First-principles data

We ran transition-state theory on rev-vdW-DF2//r2SCAN+rVV10 on the reaction Ru(EtCp)2 → C14H17Ru* + H* (by C-H scission; Ru(EtCp)2 = bis(ethylcyclopentadienyl)ruthenium) at a full inhibitor layer of (diethylamino)trimethylsilane (bound by SiMe3(NEt2) → SiC7H18N* + ½ H2; 1.9 per nm²) on bare Ru(0001) (1.57 nm² cell, gas at 10 Pa) (remark: not checked against measurements; the inhibitors move aside, over an unknown barrier; with estimated vibrations) and found that its Arrhenius activation energy of the reaction from the adsorbed state (250 °C) is 0.91 eV, its log10 of the rate constant of the reaction from the adsorbed state in s⁻¹ (250 °C) is 4.1, its log10 of the reverse rate constant in s⁻¹ (250 °C) is 6.6 and its log10 of the reaction probability per collision (250 °C) is -9.9.
We ran transition-state theory on optB88-vdW//r2SCAN+rVV10 on the reaction [C3H9O3Si]* + Ru(tmm)(CO)3 → [C3H9O3Si]Ru(tmm)(CO)2* + CO (Ru(tmm)(CO)3 = tricarbonyl(trimethylenemethane)ruthenium) at a full inhibitor layer of trimethoxy(propyl)silane (bound by Si(nPr)(OMe)3 → SiC6H15O3* + ½ H2; 1.4 per nm²) on bare Co(0001) (1.47 nm² cell, gas at 10 Pa) (remark: not checked against measurements; an upper limit; from a constrained structure, not a true saddle; the true top may be higher; with estimated vibrations) and found that its log10 of the rate constant of the reaction from the adsorbed state in s⁻¹ (250 °C) is -9.2.
We ran rev-vdW-DF2//r2SCAN+rVV10 on the reaction MoO2Cl2 → MoO2Cl* + Cl* at a full inhibitor layer of (dimethylamino)trimethylsilane (bound by SiMe3(NMe2) → SiC5H14N* + H*; 2.7 per nm²), less one molecule per cell, on clean CoSi2(111) surface with Si-Co-Si trilayer termination (lateral cell area: 1.10 nm²) (remark: not checked against measurements) and found that its reaction energy (from the separated reactants to the adsorbed products) is -2.71 eV.
When H2O adsorbed on a full inhibitor layer of ethanol (bound by EtOH + OH* → C2H5O* + H2O; 3.4 per nm²) on amorphous WO3, OH coverage 4.1 nm⁻² (native WOx model) (lateral cell area: 1.46 nm²) is calculated with transition-state theory on rev-vdW-DF2//r2SCAN+rVV10 (remark: r2SCAN+rVV10 missed its lab check on layers' densities and losses; one patch of a glass that a learned potential made), the Arrhenius activation energy of molecular desorption (250 °C) is 0.39 eV, the log10 of the rate constant of molecular desorption in s⁻¹ (150 °C) is 11.8 and the log10 of the rate constant of molecular desorption in s⁻¹ (250 °C) is 12.7.
We ran transition-state theory on rev-vdW-DF2//r2SCAN+rVV10 on the reaction [C4H9S]* + SiH2(NEt2)2 → NEt2* + [C4H9S]SiH2(NEt2) (SiH2(NEt2)2 = bis(diethylamino)silane) at a full inhibitor layer of butanethiol (bound by BuSH → C4H9S* + ½ H2; 6.1 per nm²), less one molecule per cell, on clean W(110) (cell footprint 1.48 nm², gas pressure set to 10 Pa) (remark: not checked against measurements; from a constrained structure, not a true saddle; the reference layer relaxed to a lower form; with estimated vibrations) and found that its log10 of the rate constant of the reaction from the adsorbed state in s⁻¹ (250 °C) is -32.3.
We ran rev-vdW-DF2//r2SCAN+rVV10 on the reaction Si3H8 → SiH(SiH3)2* + H* (opening one of the surface's Si-Si bonds) on Si(110) covered by a monolayer of hydrogen (one atom bound to each uppermost Si) (lateral cell area: 1.25 nm²) (remark: not checked against measurements) and found that its reaction energy (from the separated reactants to the adsorbed products) is 0.67 eV.
When bis(ethylcyclopentadienyl)ruthenium adsorbed on a full inhibitor layer of thiophene (bound by thiophene → C4H3S* + ½ H2; 4.7 per nm²) on clean Cu(111) (lateral cell area: 1.48 nm²) is calculated with transition-state theory on r2SCAN+rVV10 (remark: not checked against measurements; with estimated vibrations), the Arrhenius activation energy of molecular desorption (250 °C) is 0.72 eV, the log10 of the prefactor of molecular desorption in s⁻¹ (250 °C) is 18.2, the log10 of the rate constant of molecular desorption in s⁻¹ (150 °C) is 9.6, the log10 of the rate constant of molecular desorption in s⁻¹ (250 °C) is 11.3 and the log10 of the rate constant of molecular desorption in s⁻¹ (350 °C) is 12.4.
When the initial uptake of (cyclopentadienyl)trimethoxohafnium with no inhibitor on bare Cu(111) compared with AlN(0001) terminated on its top Al atoms by NH2 (three sites in four) and NH3 (one site in four) (gas-phase precursor at a pressure of 10 Pa) is calculated with transition-state theory on r2SCAN+rVV10 (no better than guessing on published processes) (remark: this method missed its lab check on sticking probabilities; first steps on ideal surfaces, not a film's selectivity; the limits are for a further step that takes 1 s or no time; this approach missed its lab check on selectivity; uptake on AlN may be too low), the lower limit of log10 of the uptake rate on Cu(111) over that on AlN (250 °C) is 11.6 and the lower limit of log10 of the uptake rate on Cu(111) over that on AlN (350 °C) is 8.9.
We ran transition-state theory on ωB97M-V//r2SCAN+rVV10 on tricarbonyl(trimethylenemethane)ruthenium adsorbed on a full inhibitor layer of (dimethylamino)trimethylsilane (bound by SiMe3(NMe2) + H* → SiC3H9* + C2H7N; 3.1 per nm²), less one molecule per cell, on hydroxylated m-HfO2(-111) (2.3 terminal OH/nm², 2.3 bridging OH/nm²) (lateral cell area: 1.31 nm²) (remark: not checked against measurements; the reference layer relaxed to a lower form; with estimated vibrations) and found that its log10 of the rate constant of molecular desorption in s⁻¹ (150 °C) is 11.3 and its log10 of the rate constant of molecular desorption in s⁻¹ (250 °C) is 12.9.
When the reaction C2H2N3* + H2O → triazole + OH* at a full inhibitor layer of 1,2,4-triazole (bound by triazole + NH2* → C2H2N3* + NH3; 3.4 per nm²) on amorphous Si3N4 with 4.3 NH2 and 4.3 NH per 100 Å² of surface (lateral cell area: 1.16 nm²) is calculated with rev-vdW-DF2//r2SCAN+rVV10 (remark: r2SCAN+rVV10 missed its lab check on layers' densities and losses; its edge-sharing tetrahedra may be unusually reactive; one patch of a glass that a learned potential made; the slab has a lower form), the reaction energy (from the separated reactants to the adsorbed products) is -1.24 eV, the reaction energy (from the separated reactants to the separated products) is -0.27 eV and the desorption energy of the gaseous product is 0.97 eV.
When the reaction Ru(EtCp)* + H2 → RuH(EtCp)* + H* (with that H on an atom that held the fragment) on amorphous Ta2O5 carrying chemisorbed O-Ru(EtCp)* (from Ru(EtCp)(NC4H4) + O-H*, pyrrole eliminated), 4.7 OH per nm² (lateral cell area: 1.27 nm²) is calculated with r2SCAN+rVV10 (remark: one patch of a glass that a learned potential made; the slab has a lower form), the Bader charge of the reacting O atom at the transition state is -1.32 e and the Bader charge of the reacting Ru atom at the transition state is 0.69 e.
When the reaction [C4H9S]* + Ru(tmm)(CO)3 → [C4H9S]Ru(tmm)(CO)2* + CO (Ru(tmm)(CO)3 = tricarbonyl(trimethylenemethane)ruthenium) at a full inhibitor layer of butanethiol (bound by BuSH → C4H9S* + H*; 4.4 per nm²), less one molecule per cell, on NiSi(010) without adsorbates, in the Pnma convention that takes b as the shortest axis (cell footprint 1.13 nm², gas pressure set to 10 Pa) is calculated with transition-state theory on optB88-vdW//r2SCAN+rVV10 (remark: not checked against measurements; a spectator ligand has slipped on or left its metal; from a constrained structure, not a true saddle; the products lie above the transition state; the reference layer relaxed to a lower form; the slab has a lower form; with estimated vibrations), the log10 of the rate constant of the reaction from the adsorbed state in s⁻¹ (250 °C) is -10.4.
We ran transition-state theory on optB88-vdW//r2SCAN+rVV10 on the reaction ZrCl4 → ZrCl3* + Cl* at a full inhibitor layer of butanethiol (bound by BuSH → C4H9S* + ½ H2; 5.6 per nm²) on TiN(100) (clean surface) (cell footprint 1.78 nm², gas pressure set to 10 Pa) (remark: not checked against measurements; from a constrained structure, not a true saddle; other bonds change too; the inhibitors move aside, over an unknown barrier; the reference layer relaxed to a lower form; the top is only an upper limit; the top may be a constrained point on the way into the layer; with estimated vibrations) and found that its log10 of the rate constant of the reaction from the adsorbed state in s⁻¹ (250 °C) is -17.6.
We ran transition-state theory on optB88-vdW//r2SCAN+rVV10 (no better than guessing on published processes) on the initial uptake of bis(cyclopentadienyl)ruthenium with no inhibitor on Si(100)-(2×1), with one Cl on each dimer atom versus amorphous SiO2 with 4.1 OH per nm² (precursor at 10 Pa) (remark: r2SCAN+rVV10 missed its lab check on sticking probabilities; first steps on ideal surfaces, not a film's selectivity; one patch of a glass that a learned potential made; the limits are for a further step that takes 1 s or no time; the slab has a lower form; this approach missed its lab check on selectivity; uptake on Cl-terminated Si may be too high) and found that its lower limit of log10 of the uptake rate on Cl-terminated Si over that on SiO2 (150 °C) is -33.9, its lower limit of log10 of the uptake rate on Cl-terminated Si over that on SiO2 (250 °C) is -28.4, its lower limit of log10 of the uptake rate on Cl-terminated Si over that on SiO2 (350 °C) is -25.5, its upper limit of log10 of the uptake rate on Cl-terminated Si over that on SiO2 (150 °C) is -24.9, its upper limit of log10 of the uptake rate on Cl-terminated Si over that on SiO2 (250 °C) is -21.1 and its upper limit of log10 of the uptake rate on Cl-terminated Si over that on SiO2 (350 °C) is -18.6.
We ran r2SCAN+rVV10 on MoO2Cl2 adsorbed on a full inhibitor layer of hexanethiol (bound by HexSH → C6H13S* + ½ H2; 5.9 per nm²), less one molecule per cell, on clean Mo(110) (lateral cell area: 1.54 nm²) (remark: it binds more strongly between the inhibitors; the adsorbed precursor is ionized, so this holds only at about one per cell; the reference layer relaxed to a lower form) and found that its shortest distance from the molecule's O to an inhibitor's H is 2.39 Å, its height of the precursor's Mo above the undisturbed layer's top heavy atom is 1.3 Å and its net Bader charge of the adsorbed molecule is -0.46 e.
We ran transition-state theory on ωB97M-V//r2SCAN+rVV10 on tricarbonyl(trimethylenemethane)ruthenium adsorbed on a full inhibitor layer of (dimethylamino)trimethylsilane (bound by SiMe3(NMe2) + H* → SiC3H9* + C2H7N; 3.3 per nm²) on OH/H-terminated Si0.5Ge0.5(100) (Si-OH and Ge-H on every dimer, alternating from side to side along the row) (cell footprint 1.22 nm², gas pressure set to 10 Pa) (remark: not checked against measurements; one random arrangement of the alloy; with estimated vibrations) and found that its log10 of the equilibrium fractional coverage by the intact molecule, ignoring reactions (250 °C) is -9.4.
We ran transition-state theory on HSE06-D3(BJ)//r2SCAN+rVV10 on the reaction O-H* + MoF6 → O-MoF5* + HF (with that O pulled off the surface in the product's settled form) on a-InGaZnO4 (6.9 OH/nm²) (cell footprint 1.16 nm², gas pressure set to 10 Pa) (remark: r2SCAN+rVV10 missed its lab check on sticking probabilities; a lower, reacted state exists; includes a rearrangement of the surface; one patch of a glass that a learned potential made; other bonds change too; the slab has a lower form; with estimated vibrations) and found that its Arrhenius activation energy of the reaction from the adsorbed state (250 °C) is 0.88 eV and its log10 of the rate constant of the reaction from the adsorbed state in s⁻¹ (250 °C) is 5.0.
When the reaction Ru(tmm)(CO)3 → Ru(tmm)(CO)2* + CO (Ru(tmm)(CO)3 = tricarbonyl(trimethylenemethane)ruthenium) at a full inhibitor layer of octylphosphonic acid (bound by OctPO3H2 + OH* → PC8H18O3* + H2O; 4.1 per nm²), less one molecule per cell, on a-SiO2 (4.1 OH/nm²) (lateral cell area: 1.45 nm²) is calculated with optB88-vdW//r2SCAN+rVV10 (remark: not checked against measurements; one patch of a glass that a learned potential made; the reference layer relaxed to a lower form; the slab has a lower form), the reaction energy (from the separated reactants to the adsorbed products) is 1.45 eV.
We ran optB88-vdW//r2SCAN+rVV10 on H2O adsorbed on a full inhibitor layer of acetylacetone (enol) (bound by Hacac → C5H7O2* + H*; 2.6 per nm²) on bare TiSi2 (C54) (001) (lateral cell area: 1.57 nm²) (remark: r2SCAN+rVV10 missed its lab check on layers' densities and losses; includes a rearrangement of the surface; the slab has a lower form) and found that its molecular adsorption energy (negative if bound) is -0.45 eV.
We ran transition-state theory on HSE06-D3(BJ)//r2SCAN+rVV10 on the reaction O-H* + MoCl5 → O-MoCl4* + HCl at a full inhibitor layer of (dimethylamino)trimethylsilane (bound by SiMe3(NMe2) + H* → SiC3H9* + C2H7N; 2.7 per nm²) on amorphous MoO3 with 4.1 OH per nm² (a model of molybdenum's native oxide) (1.46 nm² cell, gas at 10 Pa) (remark: not checked against measurements; a surface atom is drawn up, over an unknown barrier; from a constrained structure, not a true saddle; its electronic state is in doubt; may be too low, as electrons probably enter the slab's coarsely sampled conduction band; one patch of a glass that a learned potential made; the true top may be higher; with estimated vibrations) and found that its log10 of the reaction probability per collision (400 °C) is -2.1.
We ran r2SCAN+rVV10 on the reaction Ru(EtCp)* + H2 → RuH(EtCp)* + H* (with that H on an atom that held the fragment) on hydroxylated monoclinic ZrO2(-111), with 4.5 bridging OH per nm², carrying the product of O-H* + Ru(EtCp)(dmpd) → O-Ru(EtCp)* + Hdmpd (lateral cell area: 1.33 nm²) (remark: not checked against measurements; a barrierless path may exist; includes a rearrangement of the surface; the adsorbed and transition states count from slightly different forms of the surface; the reference surface relaxed to a lower form; the surface rearranged as it relaxed) and found that its activation barrier (from the adsorbed state) is 0.36 eV.
We ran HSE06-D3(BJ)//r2SCAN+rVV10 on the reaction Mo(PhEt)* + H2 → Mo(H2)* + PhEt (with the co-reactant's H-H bond parted) on AlN(0001), with NH2 on three in four of the top Al atoms and NH3 on the rest, carrying the product of Mo(PhEt)2 → Mo(PhEt)* + PhEt (1.00 nm² cell) (remark: not checked against measurements; a lower path may exist; from a constrained structure, not a true saddle; its electronic state is in doubt; the polar slab has an unscreened field; the precursor's own reaction is doubtful) and found that its activation barrier (from the adsorbed state) is 0.61 eV and its transition-state energy (relative to the separated reactants) is 0.52 eV.
When the reaction MoOCl4 → MoOCl3* + Cl* on bare cubic TaN(100), distorted (lateral cell area: 1.54 nm²) is calculated with r2SCAN+rVV10 (remark: this method missed its lab check on barriers; a structure isn't fully relaxed; its electronic state is in doubt; other bonds change too; the ideal slab's distortion is peculiar to this cell), the largest barrier from a minimum on the path itself is 0.54 eV.
When the reaction C7H18NO3Si* + H* → C7H19NO3Si at a full inhibitor layer of (3-aminopropyl)triethoxysilane (bound by APTES + H* → SiC7H18NO2* + C2H6O; 0.9 per nm²) on a-Al2O3 (7.2 OH/nm²) (lateral cell area: 1.11 nm²) is calculated with transition-state theory on r2SCAN+rVV10 (remark: this method missed its lab check on layers' densities and losses; one patch of a glass that a learned potential made; the slab has a lower form), the log10 of the net rate per site in s⁻¹, ignoring competing reactions (150 °C) is -9.5, the log10 of the net rate per site in s⁻¹, ignoring competing reactions (250 °C) is -3.7, the log10 of the net rate per site in s⁻¹, ignoring competing reactions (350 °C) is 0.3 and the log10 of the net rate per site in s⁻¹, ignoring competing reactions (450 °C) is 3.1.